First-principles data

When a surface Ir atom (bonded to 9 Ir, and to O of the adsorbate; 1.2 Å below the adsorbate-free surface's top heavy atom; one of 2 alike) beside intact adsorbed RuO4 on 0.25 ML O(fcc)/Ir(111)-(2×2) (coverage 0.98 per nm²) is calculated with RPBE ΔSCF on r2SCAN+rVV10 geometries (remark: its lab check passed, but had no case like this; a bond of the surface opens), the E_B(Ir 4f7/2) (E_F = 0, calibrated to one experimental line) is 60.78 eV and the E_B(Ir 4f7/2) − E_B(substrate Ir 4f7/2) is -0.03 eV.